- scandium zirconium selenide ScZrSe<sub>3</sub> (P-6c2): HISS D(E) averaged from about 0.4 eV below to about 0.4 eV above E<sub>F</sub> 0.213 states/eV per atom
- Ga<sub>2</sub>AlNP<sub>2</sub> (Cm), V<sub>P</sub> (q = 0) (site 3 of 4), 36-site supercell, all Δμ = 0 relative to the elemental phases: PBEsol formation energy E<sub>f</sub> 1.01 eV
- W<sub>2</sub>MoAl intermetallic (P4<sub>2</sub>/mmc), Zn<sub>Al</sub>, site fraction 1/8: HSE06 ΔE<sub>sub</sub> 1.12 eV
- baddeleyite-type titanium(IV) oxide (P2<sub>1</sub>/c), Y<sub>Ti</sub>, site fraction 1/8: HSE06 (remark: doubtful: this method may have relaxed the cell to another structure than the given one) ΔE<sub>sub</sub> 2.20 eV
- MnCo<sub>2</sub>Sn intermetallic (P4/mmm), Sn<sub>Mn</sub> (q = 0), periodic cell with 32 atoms: r²SCAN D(E) averaged from about 0.4 eV below to about 0.4 eV above E<sub>F</sub> 0.563 states/eV per atom, near-E<sub>F</sub> spin polarization -5.75 %, net spin magnetic moment per cell 38.66 Bohr magnetons, largest atomic spin magnetic moment 3.554 Bohr magnetons
- magnesium cadmium selenide MgCd<sub>4</sub>Se<sub>5</sub>, (010)-cut slab, ~9 Å thick ({110} of the parent cubic lattice), outermost Se replaced by Te: HSE06 calculated lowest direct band-gap energy E<sub>dir</sub> 2.247 eV
- Ta<sub>5</sub>Rh intermetallic (P4/mmm), (110) slab, thickness t = 4.6 Å: r²SCAN average nearest-neighbor distance 2.636 Å, z<sub>max</sub> − z<sub>min</sub> of the slab's atomic positions 2.280 Å, minimum atomic pair distance r<sub>min</sub> 2.570 Å
- LiTl2TiCl6, (10-10) film, about 12 Å thick (on the ordered crystal's own axes), with Br for the outermost Cl: r²SCAN E<sub>vac</sub> − E<sub>CBM</sub> 4.08 eV
- cinnabar-type mercury(II) selenide (P3<sub>2</sub>21), Hf<sub>Hg</sub>, site fraction 1/12: B3PW91 calculated largest gap near E<sub>F</sub> 0.884 eV, calculated energy of the lowest unoccupied state relative to the highest occupied state 0.884 eV; vs expt.: undoped HgSe (F-43m): band gap 0.0 eV (zero-gap material)
- magnesium silver phosphide MgAgP (F-43m), (110) slab, thickness t = 8.6 Å: PBEsol ionization potential 4.00 eV
- La2Rh2Pd (P4/mbm), (100) surface, 3.7 Å film: r²SCAN average nearest-neighbor distance 2.607 Å, z<sub>max</sub> − z<sub>min</sub> of the slab's atomic positions 1.963 Å, minimum atomic pair distance r<sub>min</sub> 2.571 Å
- ScPtAl intermetallic (Pnma), (001) slab, thickness t = 3.8 Å: HSE12s+SOC (remark: doubtful: it includes the strain energy of another functional's geometry) specific surface energy 1.59 J m⁻²
- WMo<sub>2</sub>Ga intermetallic (P4<sub>2</sub>/mmc): PET-OMAD-S (machine-learned potential) cell volume per atom 14.9 A^3/atom
- LaRhAgGa<sub>2</sub> intermetallic (P4/nmm), (100) slab, thickness t = 4.3 Å: HSE06 (remark: doubtful: it includes the strain energy of another functional's geometry) specific surface energy 1.07 J m⁻²
- Sr<sub>4</sub>CaB<sub>3</sub>N<sub>6</sub> (Im-3m): r²SCAN+D4 D(E) averaged from about 0.4 eV below to about 0.4 eV above E<sub>F</sub> 0.403 states/eV per atom
- hafnium iron germanide HfFe<sub>4</sub>Ge<sub>2</sub> (P4<sub>2</sub>/mnm), (100) slab, thickness t = 10.4 Å: HSE12s work function Φ 4.52 eV
- dimagnesium titanate (Mg<sub>2</sub>TiO<sub>4</sub>) (Pbam), Bi<sub>Ti</sub>, site fraction 1/4: r²SCAN0 calculated energy of the lowest unoccupied state relative to the highest occupied state 0.000 eV
- YScPd4Cu2 (Cmmm): r²SCAN D<sub>calc</sub> 8.856 g/cm^3, average nearest-neighbor distance 2.782 Å, average distance from Sc to its 12 nearest neighbors 2.820 Å, average distance from Y to its 12 nearest neighbors 2.859 Å
- La2Au3GaAl4 (P-4m2), neutral Al vacancy (site 3 of 3), 30-atom cell, from the pure elements: r²SCAN (remark: doubtful) formation energy E<sub>f</sub> 1.65 eV
- scandium indium sulfide ScInS<sub>3</sub> (Cc), Cl<sub>S</sub> (next to 2 In and 1 Sc), site fraction 1/18: GAM (remark: doubtful) net spin magnetic moment per cell 0.194 Bohr magnetons, largest atomic spin magnetic moment 0.034 Bohr magnetons
- strontium yttrium selenide Sr<sub>4</sub>YSe<sub>5</sub> (I4/m), S<sub>Se</sub> (next to 4 Sr and 2 Y), site fraction 1/15: rev-vdW-DF2 D(E) averaged from about 0.4 eV below to about 0.4 eV above E<sub>F</sub> 0.270 states/eV per atom
- FeNi<sub>5</sub> intermetallic (Amm2), Au<sub>Fe</sub>, site fraction 1/6: PBEsol D(E) averaged from about 0.4 eV below to about 0.4 eV above E<sub>F</sub> 1.238 states/eV per atom, near-E<sub>F</sub> spin polarization -60.72 %, net spin magnetic moment per cell 31.85 Bohr magnetons, largest atomic spin magnetic moment 2.686 Bohr magnetons
- Sr<sub>2</sub>H<sub>3</sub>B<sub>5</sub>O<sub>11</sub> (C2), V<sub>B</sub> (q = 0) (site 3 of 3), periodic cell with 42 atoms: PBEsol net spin magnetic moment per cell 1 Bohr magnetons, largest atomic spin magnetic moment 0.509 Bohr magnetons
- copper chromium selenide Cu<sub>4</sub>CrSe<sub>4</sub> (I-42m), Cu<sub>Se</sub> (q = 0), periodic cell with 36 atoms: r²SCAN average outward relaxation of the first-neighbor shell around the defect 0.028 Å, largest host-atom relaxation distance 0.238 Å